{"compound": "Sc2InS", "space_group": "R3m", "system": "shear strain of +1.12% between the [0001] and [1-100] directions", "method": "r²SCAN", "average nearest-neighbor distance [angstrom]": 2.675, "distance from indium to the closest atom in its first coordination shell [angstrom]": 3.099, "largest In–ligand distance in the first coordination shell [angstrom]": 3.138}
{"compound": "ZnHg4S2Se3", "space_group": "Imm2", "system": "on the lattice of CdHg4S2Se3", "method": "r²SCAN", "average nearest-neighbor distance [angstrom]": 2.606, "mean distance d_avg of the 4 nearest atoms from the Zn site [angstrom]": 2.527}
{"compound": "L12-ordered Fe3Pt", "system": "120° spin structure", "method": "GGA-PBEsol", "average nearest-neighbor distance [angstrom]": 2.597}
{"compound": "Lu2RuIr", "space_group": "Fm-3m", "system": "lattice parameters set to Sc2RuIr values", "method": "r²SCAN", "average nearest-neighbor distance [angstrom]": 2.771, "mean distance d_avg of the 8 nearest atoms from the Lu site [angstrom]": 2.771}
{"compound": "BaNiO3", "space_group": "P63mc", "system": "+2% biaxial strain in the (10-10) plane, other dimensions held", "method": "GGA-PBEsol", "average nearest-neighbor distance [angstrom]": 2.053, "distance from barium to the closest atom in its first coordination shell [angstrom]": 2.762, "largest Ba–ligand distance in the first coordination shell [angstrom]": 3.628}
{"compound": "Cd4HgO5", "space_group": "C2/m", "system": "+3.6% biaxial strain in the (001) plane, other dimensions held", "method": "r²SCAN", "average nearest-neighbor distance [angstrom]": 2.384, "distance from mercury to the closest atom in its first coordination shell [angstrom]": 2.403, "largest Hg–ligand distance in the first coordination shell [angstrom]": 2.544}
{"compound": "In3Al2PSb4", "space_group": "Cm", "system": "shear strain of +3% between the [010] and [001] directions", "method": "HSE", "average nearest-neighbor distance [angstrom]": 2.613, "distance from phosphorus to the closest atom in its first coordination shell [angstrom]": 2.391, "largest P–ligand distance in the first coordination shell [angstrom]": 2.594}
{"compound": "Mo3S4Te2", "space_group": "P3m1", "system": "(0001) biaxial strain, ε∥ = -3%, ε⊥ = 0", "method": "r2SCAN+D3(BJ)", "average nearest-neighbor distance [angstrom]": 2.492, "distance from molybdenum to the closest atom in its first coordination shell [angstrom]": 2.401, "largest Mo–ligand distance in the first coordination shell [angstrom]": 2.674}
{"compound": "MgBi2O4", "space_group": "C2/m", "system": "lattice parameters set to CdBi2O4 values", "method": "HSE", "average nearest-neighbor distance [angstrom]": 2.201, "mean distance d_avg of the 6 nearest atoms from the Mg site [angstrom]": 2.280}
{"compound": "ZrSe2", "space_group": "R-3m", "system": "lattice parameters set to SnSe2 values", "method": "r2SCAN+D3(BJ)", "average nearest-neighbor distance [angstrom]": 2.698, "mean distance d_avg of the 6 nearest atoms from the Zr site [angstrom]": 2.698}
{"compound": "Nb4C5", "space_group": "I4/m", "system": "lattice parameters set to Nb4N5 values", "method": "r²SCAN", "average nearest-neighbor distance [angstrom]": 2.121, "average distance from the C site to its first coordination shell [angstrom]": 2.161}
{"compound": "Nb7Si", "space_group": "I4/mmm", "system": "on the lattice of V7Si", "method": "r²SCAN", "average nearest-neighbor distance [angstrom]": 2.564, "average distance from the Nb site to its first coordination shell [angstrom]": 2.695}
{"compound": "LiPd2In", "space_group": "Fm-3m", "system": "lattice parameters set to ZrPd2In values", "method": "GGA-PBEsol", "average nearest-neighbor distance [angstrom]": 2.829, "mean distance d_avg of the 8 nearest atoms from the Li site [angstrom]": 2.829}
{"compound": "ordered GaTe0.25S0.75", "space_group": "Pm", "system": "shear strain of +3.38% between the [100] and [010] directions", "method": "HSE06+D3", "average nearest-neighbor distance [angstrom]": 2.371, "distance from tellurium to the closest atom in its first coordination shell [angstrom]": 2.586, "largest Te–ligand distance in the first coordination shell [angstrom]": 2.611}
{"compound": "ZnS", "space_group": "P3m1", "system": "(10-10) biaxial strain, ε∥ = +2%, ε⊥ = 0", "method": "r²SCAN", "average nearest-neighbor distance [angstrom]": 2.356, "distance from sulfur to the closest atom in its first coordination shell [angstrom]": 2.354, "largest S–ligand distance in the first coordination shell [angstrom]": 2.375}
{"compound": "Pb2CdSnS4", "space_group": "R-3m", "system": "lattice parameters set to Pb2CdSnSe4 values", "method": "r²SCAN", "average nearest-neighbor distance [angstrom]": 2.977, "mean distance d_avg of the 6 nearest atoms from the S site [angstrom]": 3.010}
{"compound": "Y2C electride", "system": "shear strain of +5.4% between the [0001] and [11-20] directions", "method": "r²SCAN", "average nearest-neighbor distance [angstrom]": 2.480, "distance from yttrium to the closest atom in its first coordination shell [angstrom]": 2.480, "largest Y–ligand distance in the first coordination shell [angstrom]": 2.493}
{"compound": "Co2B3", "space_group": "P63/mmc", "system": "lattice parameters set to Ru2B3 values", "method": "r²SCAN", "average nearest-neighbor distance [angstrom]": 2.045, "mean distance d_avg of the 7 nearest atoms from the Co site [angstrom]": 2.183}
{"compound": "Li3VO4", "space_group": "P2/c", "system": "on the lattice of Li3NbO4", "method": "HSE", "average nearest-neighbor distance [angstrom]": 1.876, "mean distance d_avg of the 6 nearest atoms from the V site [angstrom]": 1.934}
{"compound": "ordered Cd0.5Zn0.5O", "space_group": "Pmmn", "system": "lattice parameters set to MgZnO2 values", "method": "GGA-PBEsol", "average nearest-neighbor distance [angstrom]": 2.039, "mean distance d_avg of the 6 nearest atoms from the Cd site [angstrom]": 2.199}
{"compound": "Ba2HfSe4", "space_group": "P21/m", "system": "shear strain of +1.12% between the [100] and [010] directions", "method": "HSE", "average nearest-neighbor distance [angstrom]": 2.712, "distance from barium to the closest atom in its first coordination shell [angstrom]": 3.282, "largest Ba–ligand distance in the first coordination shell [angstrom]": 3.866}
{"compound": "corundum-type In2S3", "system": "+1.5% uniaxial deformation along [0001], cell otherwise fixed", "method": "HSE", "average nearest-neighbor distance [angstrom]": 2.571, "distance from sulfur to the closest atom in its first coordination shell [angstrom]": 2.571, "largest S–ligand distance in the first coordination shell [angstrom]": 2.717}
{"compound": "1T-PtSe2", "space_group": "P-3m1", "system": "shear strain of +1.12% between the [1-100] and [11-20] directions", "method": "r2SCAN+D3(BJ)", "average nearest-neighbor distance [angstrom]": 2.509, "distance from selenium to the closest atom in its first coordination shell [angstrom]": 2.509, "largest Se–ligand distance in the first coordination shell [angstrom]": 2.519}
{"compound": "ZrNbF6", "space_group": "Fm-3m", "method": "r²SCAN", "remark": "doubtful", "average nearest-neighbor distance [angstrom]": 2.069, "mean distance d_avg of the 6 nearest atoms from the Zr site [angstrom]": 2.066}
{"compound": "C2H4S2", "space_group": "Pna21", "system": "shear strain of +0.75% between the [010] and [100] directions", "method": "HSE06+D3", "average nearest-neighbor distance [angstrom]": 1.274, "distance from carbon to the closest atom in its first coordination shell [angstrom]": 1.088, "largest C–ligand distance in the first coordination shell [angstrom]": 1.715}
{"compound": "C3H7NO2Se", "space_group": "P212121", "system": "on the lattice of C3H7NO2S", "method": "r2SCAN+D3(BJ)", "average nearest-neighbor distance [angstrom]": 1.165, "average distance from the Se site to its first coordination shell [angstrom]": 1.487}
{"compound": "NbNi2Al", "space_group": "P4/mmm", "system": "on the lattice of NbPd2Al", "method": "r²SCAN", "average nearest-neighbor distance [angstrom]": 2.673, "mean distance d_avg of the 12 nearest atoms from the Ni site [angstrom]": 2.782}
{"compound": "AlN", "space_group": "F-43m", "system": "+1.5% shear strain between [110] and [001]", "method": "HSE", "average nearest-neighbor distance [angstrom]": 1.884, "distance from nitrogen to the closest atom in its first coordination shell [angstrom]": 1.884, "largest N–ligand distance in the first coordination shell [angstrom]": 1.896}
{"compound": "C6Br4O6Ru2", "space_group": "C2/m", "system": "+2.4% shear strain between [100] and [010]", "method": "HSE06+D3", "average nearest-neighbor distance [angstrom]": 1.536, "distance from oxygen to the closest atom in its first coordination shell [angstrom]": 1.136, "largest O–ligand distance in the first coordination shell [angstrom]": 1.138}
{"compound": "NaAlS2", "space_group": "R-3m", "system": "on the lattice of AgAlS2", "method": "HSE", "average nearest-neighbor distance [angstrom]": 2.393, "mean distance d_avg of the 2 nearest atoms from the Na site [angstrom]": 2.408}
{"compound": "CH4N2Se", "space_group": "Pmc21", "system": "lattice parameters set to CH4N2S values", "method": "HSE06+D3", "average nearest-neighbor distance [angstrom]": 1.159, "average distance from the Se site to its first coordination shell [angstrom]": 1.864}
{"compound": "MgGeO3", "space_group": "P4mm", "system": "on the lattice of MgTiO3", "method": "r2SCAN+D3(BJ)", "average nearest-neighbor distance [angstrom]": 1.882, "mean distance d_avg of the 5 nearest atoms from the Ge site [angstrom]": 1.899}